Within DFT (r2SCAN), a sheet of ZrMo2O8 (+0.5% biaxial strain in its plane) is found to have an elastic strain energy of 0.162 meV per atom and an average in-plane stress σ2D (+ tensile, − compressive) of 0.433 N/m.